Computed values

Task: estimate the scalar-relativistic MP2 result for a neutral Mg atom interacting with a neutral Tl atom in vacuum (energies in the center-of-mass system, collision at zero impact parameter, lowest state found) (remark: not checked against measurements; lacks spin-orbit coupling, which matters here).
Answer: r_min at 1 eV 2.232 Å, r_min at 3 eV 1.991 Å, r_min at 10 eV 1.653 Å, r_min at 30 eV 1.349 Å, r_min at 100 eV 1.057 Å and r_min at 300 eV 0.807 Å

Q: What does r2SCAN meta-GGA give for a vacancy on the zirconium sublattice in zircon (ZrSiO4) (global-minimum configuration found for each charge state) (remark: a doubtful state; not checked against measurements)?
A: The min eig(Pij), elastic dipole tensor, q = -4, EF − E_VBM = 0 (positive for expansion) is 16.1 eV, the intermediate principal double-force moment of the defect (elastic dipole, positive = expansive), charge -4, Fermi level at the top of the valence band is 16.1 eV and the most positive principal value of the elastic dipole tensor for charge state -4, Fermi level pinned at the VBM (positive for an expansive defect) is 26.6 eV.

Task: estimate the rev-vdW-DF2 on r2SCAN+rVV10 geometries result for one Kr atom in amorphous-phase ZrO2 (remark: not checked against measurements; a learned potential made the glass).
Answer: median over 5 cells of the minimum solution energy (relative to the free gas, negative if bound) 2.00 eV

Task: estimate the PBEsol on r2SCAN geometries result for the midpoint of the slip by 1/3[1-100] on (0001) in a random hcp Ru0.833Ir0.167 alloy (without segregation) (remark: not checked against measurements).
Answer: γ_GSF 995 mJ/m²

Q: What does ωB97X-D3(BJ) give for gaseous Ir(OMe)2⁻ (triplet, anion of: dimethoxoiridium)?
A: The net Hirshfeld charge on the Ir atom is -0.20 e, the Hirshfeld fragment charge of each methoxido ligand is -0.40 e, the Hirshfeld atomic spin population of iridium is 1.67 and the Hirshfeld spin population on each methoxy ligand is 0.17.

Q: What does r2SCAN+rVV10 give for a shorted capacitor of polar (Pca21) Hf0.5Zr0.5O2 (001) between W(110) electrodes (8 cation planes thick, ordered alloy, bcc W strained to fit the film, abrupt single-domain model, polarization counted from cubic fluorite, with Y in place of all the outermost cations and 1/2 O removed for each outermost cation at its top interface, polarized toward the top interface, planes counted from the interface that the polarization points away from) (remark: not checked against measurements)?
A: The out-of-plane polar shift between the cation and anion sublattices at cation layer 2 is 0.25 Å, the out-of-plane polar shift between the cation and anion sublattices at cation layer 3 is 0.26 Å, the out-of-plane polar shift between the cation and anion sublattices at cation layer 4 is 0.27 Å, the out-of-plane polar shift between the cation and anion sublattices at cation layer 5 is 0.27 Å, the out-of-plane polar shift between the cation and anion sublattices at cation layer 6 is 0.26 Å and the out-of-plane polar shift between the cation and anion sublattices at cation layer 7 is 0.25 Å.

Task: estimate the r2SCAN + T-matrix and Boltzmann transport result for interstitial Mg in wurtzite AlN in P63mc (charge +2, no free-carrier scattering, 1e20 defects/cm³, averaged over directions) (remark: this method missed its lab check on dopants that give free carriers; the defect's scattering is probably a little low).
Answer: lattice thermal conductivity κL at 200 K 309 W/mK, lattice thermal conductivity κL at 400 K 136 W/mK and lattice thermal conductivity κL at 600 K 91.7 W/mK

Task: estimate the r2SCAN+rVV10 result for a surface N atom (bonded to 5 Ti, and to Mo of the adsorbate; 0.1 Å below the adsorbate-free surface's top heavy atom) beside intact adsorbed MoO2Cl2 on pristine TiN(100) (adsorbate coverage of 0.86 per nm²).
Answer: length of the shortest nitrogen–titanium bond 1.98 Å, longest N–Ti bond length 2.17 Å and r(N_surf–Mo_ads) 2.02 Å

Q: What does harmonic transition-state theory on optB88-vdW//rev-vdW-DF2 give for the splitting of adsorbed MoOI2 into adsorbed MoOI and one iodine adatom on the silicon-terminated (10-11) plane of hexagonal MoSi2 (remark: the same calculation in rev-vdW-DF2 missed its lab check on barriers; the surface itself rearranges; the barrier may be too low, as DFT didn't follow the whole path)?
A: The log10(k_rev/s⁻¹) at 300 °C, per site at unit coverages is 5.6.

Task: estimate the HSE06 on r2SCAN+rVV10 geometries result for monoclinic ZrO2, space group P21/c, doped with barium (3.12% of cation sites) and containing 1.56% compensating oxygen vacancies (epitaxially strained to the (001) plane of the polar phase at +1% biaxial strain, in its own lowest-energy orientation, single Zr31BaO63 SQS) (remark: not checked against measurements).
Answer: highest occupied state relative to that of the polar Pca2_1 film (anion alignment) -0.02 eV and E_CBM − E_CBM(polar Pca21 film), aligned at the anions 0.00 eV

Task: estimate the transition-state theory on r2SCAN+rVV10 result for the reaction Si-H* + MoCp2H2 → Si-MoH(C5H5)2* + H2 (MoCp2H2 = bis(cyclopentadienyl)dihydridomolybdenum) on Si(100)-2×1:H, with a single H on every dimer atom (1.18 nm² surface unit cell, gas-phase pressure of 10 Pa) (remark: this method missed its lab check on sticking probabilities; with estimated vibrations).
Answer: lg(A/s⁻¹) for the forward reaction of the adsorbed reactant, T = 250 °C 12.3 and log10(k/s⁻¹) from the adsorbed state at 250 °C -3.1

Task: estimate the r2SCAN+rVV10 result for NO(ads) on clean Ta(110) (coverage 0.81 per nm², reacted: split into N (on Ta) and O (on Ta), 1 N-O bond opened) (remark: this method missed its lab check; other products may be lower).
Answer: ΔE_ads, reactive, from the gas phase (exothermic < 0) -9.92 eV

Task: estimate the r2SCAN meta-GGA result for an O atom (bonded to 2 In, 1 Ga and 1 Zn; 3.31 Å from the defect) at an O vacancy holding one H (charge +1; as H on metal; the missing O was bonded to 2 In and 1 Zn; nearest metals Zn at 1.8 Å, In at 2.0 Å, In at 2.3 Å, In at 3.3 Å and Zn at 3.5 Å) in amorphous multicomponent oxide with In, Ga and Zn cations in a mole ratio of 2:1:3 (remark: such values missed their lab check; a learned potential made the glass).
Answer: oxygen-17 quadrupolar coupling C_Q 3.70 MHz and η (EFG) 0.77

Task: estimate the scalar-relativistic PBE0 result for a neutral Pt atom interacting with a neutral Au atom in vacuum (CM-frame energies, classical scattering off the repulsive wall of the lowest electronic state found) (remark: not checked against measurements).
Answer: momentum transfer cross-section σmt at a collision energy of 100 eV 5.77 Å², momentum transfer cross-section σmt at a collision energy of 300 eV 3.86 Å², momentum transfer cross-section σmt at a collision energy of 1000 eV 2.31 Å² and momentum transfer cross-section σmt at a collision energy of 3000 eV 1.35 Å²

Task: estimate the LC-ωPBE-D3(BJ)/SMD//B3LYP-D4 result for the aqueous-phase reaction between HF and GeH(OH)(SiH3)2 forming H2 and GeF(OH)(SiH3)2 (purely implicit solvation in pure water, undissociated molecules at 1 M) (remark: checked against only a few measurements; the continuum hydrates HF too weakly).
Answer: free energy of reaction ΔGr (T = 25 °C) -41.3 kJ mol⁻¹

Q: What does HSE06 on r2SCAN geometries give for an O atom (bonded to 3 Ga; 2.60 Å from the defect) at interstitial H (charge -1; as H on metal; nearest metals Ga at 1.5 Å, Zn at 1.7 Å, Ga at 2.9 Å, Ga at 3.3 Å and Ga at 3.4 Å) in amorphous multicomponent oxide with In, Ga and Zn cations in a mole ratio of 1:4:1 (remark: such values missed their lab check; a learned potential made the glass; usually not the lowest form at this charge)?
A: The oxygen-17 quadrupolar coupling C_Q is 6.04 MHz.

Task: estimate the r2SCAN on r2SCAN+rVV10 geometries result for reacted Sn(NMe2)4 (turned into C8H25N4Sn (with H from the slab, on O)) on amorphous SiO2 with 4.1 OH per nm² (coverage 0.69 per nm²) (remark: one small patch, and a learned potential made the glass; the surface is metastable, as it has a lower form; other products may be lower).
Answer: ΔE_vac relative to the adsorbate-free surface -0.66 eV

Task: estimate the rev-vdW-DF2//r2SCAN+rVV10 result for the reaction SiH2(NEt2)2 → SiH(NEt2)2* + H* (SiH2(NEt2)2 = bis(diethylamino)silane) at a full inhibitor layer of aniline (bound by aniline → C6H6N* + ½ H2; 1.9 per nm²), less one molecule per cell, on bare Ru(0001) (1.57 nm² cell) (remark: not checked against measurements).
Answer: final-state energy with products adsorbed, relative to reactants at infinite separation -3.46 eV

Q: What does GGA-PBEsol give for CaGaN in P4/nmm (after r2SCAN structural relaxation)?
A: The resistivity–mean free path product for transport along a, constant-λ approximation is 18.9 ×10⁻¹⁶ Ω m², the resistivity–mean free path product for transport along c, constant-λ approximation is 73.1 ×10⁻¹⁶ Ω m² and the ρλ product (constant mean free path, from the direction-averaged conductivity) is 25.2 ×10⁻¹⁶ Ω m².

Q: What does DFT-LDA give for orthorhombic antipolar ZrO2 (space group No. 61, Pbca) containing calcium on 3.12% of its cation sites and charge-balancing oxygen vacancies on 1.56% of its O sites (epitaxially strained to the (111) plane of the polar phase at -1% biaxial strain, in its own lowest-energy orientation, single Zr31CaO63 SQS) (remark: not checked against measurements)?
A: The shortest pseudocubic lattice parameter is 4.983 Å, the length of the middle pseudocubic axis is 5.036 Å and the largest pseudocubic lattice parameter is 5.197 Å.

Q: What does r2SCAN+rVV10 give for Ca-Hf co-doped wurtzite AlN with 8.33% Ca and 8.33% Hf on the cation sites ((0001) film, in-plane biaxial strain +2%, a single quasi-random Al40Ca4Hf4N48 configuration) (remark: not checked against measurements)?
A: The lattice constant a is 3.267 Å and the c-axis length is 4.958 Å.

Task: estimate the r2SCAN+rVV10 result for SiHCl3 adsorbed on amorphous Al2O3 with 7.2 OH per nm² (coverage 0.90 per nm², intact) (remark: one small patch, and a learned potential made the glass; the surface is metastable, as it has a lower form; at best metastable, as a reacted form is lower in r2SCAN+rVV10; a bond of the surface opens).
Answer: d_min(Si_ads-O_surf) 1.85 Å, minimum H-bond length, surface O-H···Cl (H···acceptor distance) 2.17 Å, largest change in Si–Cl bond distance upon adsorption 0.248 Å and largest change in Si–H bond distance upon adsorption 0.007 Å

Task: estimate the r2SCAN+rVV10 result for one CH4 molecule in organosilicate glass (SiCOH) with 25% of its bridges as Si-CH2-Si (Si32C16O48H32 model) (remark: not checked against measurements; the glass is a bond-switching model).
Answer: median over 5 cells of the minimum solution energy (relative to the free gas, negative if bound) -0.31 eV and incorporation energy with zero-point correction at the most stable site (from the free gas, negative if exothermic, median over 5 cells) -0.27 eV

Task: estimate the RPBE//rev-vdW-DF2 result for the reaction SiHOCH(CH2N(CH3)2)(CH3)* → SiOCH(CH2N(CH3)2)(CH3)* + H* on Ni/Si-terminated NiSi(010) (axes b < a < c) (remark: the surface itself rearranges; the barrier may be too low, as DFT didn't follow the whole path).
Answer: forward barrier Ea,fwd, referenced to the adsorbed reactant 0.61 eV